First-principles data

MoOCl4* → MoOCl3* + Cl* on Mo(110) precovered with 23.2 B/nm² (1.12 nm² cell) was studied in rev-vdW-DF2 (remark: this method missed its lab check on clean surfaces' barriers; an adsorbed state may be short-lived), where its activation barrier from the adsorbed reactant equals 0.20 eV.
The reaction RuO4 → RuO4 (which only trades O with the surface, and is left with no bond to it) on amorphous SiO2 with 4.1 F per nm² (1.45 nm² cell, gas at 10 Pa) was studied in transition-state theory on optB88-vdW//r2SCAN+rVV10 (remark: r2SCAN+rVV10 missed its lab check on sticking probabilities; a product has no bond to the surface, and might desorb; one patch of a glass that a learned potential made; other bonds change too; the slab has a lower form; with estimated vibrations), where its log10 of the reverse rate constant in s⁻¹ (250 °C) equals -7.9.
Within RPBE//rev-vdW-DF2, the reaction Ir(acac)3(g) + 3/2 SiH(CH3)3(g) → Ir(s) + 3/2 SiH3OC(CH3)(CHC(CH3)(O))(g) + 3/2 Hacac(g) + 9/4 C2H4(g) (Hacac: acetylacetone (enol), acac: acetylacetonate) (remark: this method missed its lab check, putting depositions too far uphill) is found to have an electronic reaction energy of 2.25 eV, a reaction free energy with each gas at 1 bar (200 °C) of -0.29 eV, a reaction free energy with each gas at 1 bar (300 °C) of -0.74 eV and a reaction free energy with each gas at 1 bar (400 °C) of -1.19 eV.
Within HSE06 (relaxed in HSE06), self-trapped holes (a peroxide at charge +2) in amorphous In-Zn oxide (In:Zn = 1:2) (on atoms within a few Å of an O site at the top of the valence band, originally bonded to Zn at 1.89 Å, Zn at 2.00 Å, In at 2.17 Å, In at 2.51 Å, Fermi level at the conduction band minimum, against the perfect film) (remark: a learned potential made the glass; not checked against measurements, and a related check on crystals missed; one site in one model) is found to have a formation energy (charge +1) of 1.56 eV.